DFT results

Compound	Symmetry	Case	Method	Remark	Result	experiment
Ce-Fe-Ru compound Ce₂FeRu₃	R3̄m	(011̄2)-oriented surface	r2SCAN+rVV10	-	specific surface energy 1.90 J m-2	-
Mg-Al compound Mg₅Al₂	Ibam	(101)-oriented surface	r²SCAN	-	specific surface energy 0.78 J m-2	-
barium platinum antimonide Ba₂PtSb₂	C2/m	-	r2SCAN+rVV10	-	calculated band-gap energy 0.00 eV	-
CsCl-type thallium iodide(321) surface	Pm3̄m	-	r2SCAN+rVV10	-	specific surface energy 0.26 J m-2	-
iridium germanide Ir₂Ge₅	C2/c	chlorine at an interstitial site	r²SCAN	with the framework broken	Eb of one added Cl atom -1.27 eV	-
AuScO2	P63/mmc	-	r2SCAN+U+rVV10	-	ΔHf -2.48 eV per atom	-
AgCdInSe3	I-42d	-	r2SCAN+rVV10	-	bulk modulus 54 GPa	-
LaCu2Ge2	I4/mmm	(103) surface	RPBE	on (103), next to Cu, Ge and La	final-state energy EFS for N₂ dissociation (adjacent fragments, RPBE) 1.32 eV	-
strontium nickel phosphide SrNi₅P₂	Immm	-	r²SCAN	-	density ρ 6.79 g cm⁻³; energy relative to competing phases 45 meV/atom; cohesive energy (E_coh) 4.54 eV per atom; density of states at the Fermi energy 0.65 per eV per atom	-
ordered Ga₀.₇₅Al₀.₂₅P	I4̄2m	-	evGW0 from r2SCAN	-	smallest direct gap from eigenvalue self-consistent GW0 2.57 eV	-
MgZnS2	P-4m2	(112) surface	RPBE	-	RPBE-calculated adsorption energy E_ads for H₂O -0.90 eV	-
Na8Tl7Ni8ScF48	P312	-	HSE	the magnetic order is undecided	magnetization M 0.00 μB/atom	-
MgZnO2	Pmc21	-	r2SCAN+rVV10	-	modulus of rigidity (G) 45 GPa; Young's modulus 121 GPa	-
chalcopyrite CdSiAs2	I-42d	-	HSE	-	calculated band-gap energy 1.52 eV	band gap 1.55 eV (chalcopyrite, at Γ)
Nd₃SbO₇	Cmcm	-	G0W0 from r2SCAN	4f levels left out	calculated Eg^QP (G₀W₀) 5.15 eV	-
WSi₁₅C₁₆	I4̄3m	-	r²SCAN	-	density ρ 3.91 g cm⁻³; energy relative to competing phases 132 meV/atom; cohesive energy (E_coh) 6.40 eV per atom	-
neodymium bismuth gold oxide NdBi₂AuO₄	P4/mmm	-	r²SCAN	4f moments left out	magnetization M 0.00 μB/atom	-
calcium cobalt silicide CaCo₂Si₃	Cmcm	(100)-oriented surface	r²SCAN	on the CaSi side of (100), N next to Ca, H to Si	energy of dissociatively adsorbed NH₃ with adjacent fragments, using the r²SCAN functional -1.19 eV	-
calcium magnesium zinc sulfide CaMg₂₃Zn₈S₃₂	P4̄2m	-	r2SCANh	-	magnetization M 0.00 μB/atom	-
Sr3Ga2Si2	Immm	-	r²SCAN	-	bulk modulus 47 GPa	-
BaSrHfSnO₆(100) surface	F4̄3m	-	r2SCAN+rVV10	from the mean of two faces 1.3 eV apart; the crystal distorts in a learned potential	semilocal EA 0.21 eV; semilocal IP 5.14 eV	-
Mn16TeO31	Cm	-	r2SCAN+U	the magnetic order is undecided	maximum local magnetic moment 3.24 μ_B; μ0M 1.31 T; abs((N_↑ − N_↓)/(N_↑ + N_↓)) at EF 100 %	-
cobalt aluminum silicide Co₂AlSi₂	P3̄m1	(112̄0)-oriented surface, no spin	r²SCAN	-	work function Φ 4.95 eV	-
chromium telluride CrTe₅	P1̄	-	r2SCAN+rVV10	-	ΔHf -0.07 eV per atom	-
molybdenum aluminum carbide Mo₃Al₂C	P4₁32	-	r²SCAN	-	density ρ 7.30 g cm⁻³; energy relative to competing phases 61 meV/atom; cohesive energy (E_coh) 5.48 eV per atom; density of states at the Fermi energy 0.61 per eV per atom	-
Ti5AlPb2	I4/mcm	-	r²SCAN	-	volume per atom 18.7 Å3/atom	-
Sr-Ni-Ga compound SrNi₂Ga₅	Immm	-	r²SCAN	-	density ρ 6.70 g cm⁻³; energy relative to competing phases 29 meV/atom; cohesive energy (E_coh) 3.63 eV per atom; density of states at the Fermi energy 0.26 per eV per atom	-
Al₂SeS₂	Cc	-	G0W0 with spin-orbit coupling	-	calculated band-gap energy 3.90 eV	-
lithium hexafluorogallate	R3	-	r2SCAN+rVV10	-	bulk modulus 71 GPa	-
GdY₃Te₄I₄	Cmm2	-	HSE	-	calculated minimum direct band gap 2.12 eV; calculated band gap including spin-orbit coupling 1.83 eV	-
silver rhodium vanadium fluoride Ag₈RhV₇F₄₈	R3̄	-	r²SCAN	the magnetic order is undecided	magnetization M 0.03 μB/atom	-
AlGeSb	P3̄m1	-	RPBE	−0.24 eV on another face	Ead of O using RPBE -1.55 eV	-